Simulation summary

r²SCAN run on LaCr2Si2C in #123 finished: density of states within about 0.4 eV of the Fermi level = 0.630 states/eV per atom
HSE06 run on Pt3Ni in #139, (100) surface plane, 3.8 Å thick film finished: calculated band gap = 0.00 eV
r²SCAN run on Au2ZnGeS4 in #31 finished: density = 6.282 g/cm³, mean distance to the nearest neighbour = 2.276 Å, lattice constant a = 7.527 Å, lattice constant b = 7.152 Å, lattice constant c = 6.483 Å, mean distance from Zn to its 6 nearest neighbours = 2.593 Å
optB88-vdW run on Pd3AuSb8 in R-3, (0001) surface, 7.5 Å film finished: work function = 4.79 eV
r²SCAN+rVV10 run on MgZn2S3 in #119, neutral S self-interstitial (S_i), 30-atom supercell, referenced to the pure elements (remark: doubtful: it includes the strain energy of another functional's geometry) finished: formation energy = 1.27 eV
r²SCAN run on LaPtAuGa2 in #129, (110) surface plane, 6.6 Å thick film finished: density of states within about 0.2 eV of the Fermi level = 0.662 states/eV per atom
HISS run on NiCu5 in #164, (10-10) surface plane, 4.3 Å thick film (remark: doubtful) finished: work function = 4.41 eV
HSE06 run on Zr3Ti2N5 in I4/mmm finished: density of states within about 0.4 eV of the Fermi level = 0.343 states/eV per atom
BEEF-vdW run on AuF2 in Cmce (remark: doubtful: it relaxed to a cell whose proportions differ from the given one's by over 8%) finished: calculated band gap = 0.00 eV
PBEsol run on Pd3AuSn, (001)-oriented film, ≈9-Å-thick layer, indices in the ordered crystal's lattice basis finished: lattice constant a = 4.727 Å, lattice constant b = 7.750 Å, mean distance to the nearest neighbour = 2.723 Å, height between the outermost atoms = 7.073 Å
PBEsol+DMFT run on Mn7Fe9 in #221, Cr replacing Fe (Cr_Fe) (next to 8 Fe), on 1 of 18 sublattice sites finished: largest lasting moment of a d shell in the paramagnet = 2.036 μB, largest instantaneous moment of a d shell = 2.717 μB
PET-OMAD-S (machine-learned potential) run on PbTe3 in #129, (100) surface plane, 8.9 Å thick film finished: surface energy = 0.29 J/m2
PBEsol run on Sc4TiSb5, (001) film, about 14 Å thick ({100} on the underlying cubic axes) finished: lattice constant a = 4.062 Å, mean distance to the nearest neighbour = 2.828 Å, height between the outermost atoms = 11.74 Å
rVV10 run on V2NbMoTe8 in #25 finished: lattice constant a = 3.672 Å, lattice constant b = 13.84 Å, lattice constant c = 6.347 Å, density = 6.754 g/cm³, mean distance to the nearest neighbour = 2.762 Å, mean distance from Mo to its 6 nearest neighbours = 2.780 Å
LDA run on EuGe2-type barium silicide, neutral Au in an interstitial position (Au_i), periodic cell with 27 atoms finished: density of states within about 0.4 eV of the Fermi level = 0.312 states/eV per atom
HSE06+D3 run on Au2AlGaS4 in #23 finished: volume = 22.0 Å³/atom
PBEsol run on BaCu2Ga5 in #71, (010) surface plane, 14.2 Å thick film finished: surface energy = 1.00 J/m2
r²SCAN run on V2MoMn, (110)-oriented film, ≈8 Å thick, Mn → Fe substitution at the outermost Mn sites (remark: doubtful) finished: work function = 4.73 eV
HISS run on Ga3P2As in Cc, (010) surface, 11.7 Å film finished: calculated band gap = 1.97 eV
SevenNet-l3i5+D3(BJ) (machine-learned potential) run on Bi2S3O12 in C2/c, Ag substituting for Bi, 1 in 4 finished: substitution energy = 4.79 eV
r²SCAN run on RuPtP in #216, (110) surface plane, 7.8 Å thick film finished: work function = 4.82 eV
PBEsol+D3 run on Ga2SnBi2 in #139, (101) surface plane, 11.2 Å thick film finished: work function = 4.11 eV
HSE06 run on TiPdIn in P63/mmc, (10-10) surface, 16.0 Å film finished: density of states within about 0.2 eV of the Fermi level = 0.624 states/eV per atom
HSEsol run on PbPdO2 in Imma (remark: doubtful: the average over energy may be far from the value at the Fermi level itself, and can even change the other way) finished: density of states within about 0.4 eV of the Fermi level = 0.004 states/eV per atom
HSE03 run on antiperovskite La3PbC finished: density of states within about 0.4 eV of the Fermi level = 0.456 states/eV per atom
mBEEF run on Ba7Al4Ge9 in Fmm2, neutral Ba vacancy (13-fold site), 40-atom cell, from the pure elements (remark: doubtful: it includes the strain energy of another functional's geometry) finished: formation energy = 2.21 eV
PBEsol run on ScHf2Fe9 in #166, neutral Fe-site vacancy (V_Fe) (site 1 of 3), 36-atom supercell, referenced to the pure elements (remark: doubtful: it relaxed to a cell whose proportions differ from the given one's by over 8%) finished: formation energy = 2.77 eV
HSE06+D3 run on SbSeCl in #166, 2D slab, thickness 1 layer (remark: doubtful) finished: electron affinity = 5.13 eV
r²SCAN run on TiVMo2N4 in P-6m2, S substituting for N (next to 3 Mo and 3 V), 1 in 16 finished: density of states within about 0.4 eV of the Fermi level = 0.394 states/eV per atom
EAM (force field) run on Ni5Co2Cu4 in Cm finished: volume = 11.3 Å³/atom
r²SCAN run on ZrTa2C3 in #15, (010) surface plane, 14.3 Å thick film finished: density of states within about 0.2 eV of the Fermi level = 0.295 states/eV per atom
HSE06 run on barium iron tantalate in #123 (remark: not the ground state) finished: density of states within about 0.4 eV of the Fermi level = 0.002 states/eV per atom, largest spin moment on one atom = 4.177 μB